Simulation summary

At the harmonic transition-state theory on RPBE//rev-vdW-DF2 level, the CH3CH(CH3)NCHCH3* → CH3CH(CH3)NCCH3* + H* step on a θ-CuAl2(101) slab with mixed Al/Cu termination shows a log10(kf/s⁻¹) at 200 °C of 6.4, a log10(kf/s⁻¹) at 300 °C of 7.6, a log10(kf/s⁻¹) at 400 °C of 8.5, a log10 of the reverse reaction rate per site in s⁻¹ at unit coverages and 300 °C of 6.2 and a log10 of the reaction probability per gas-surface collision at 300 °C of -11.4.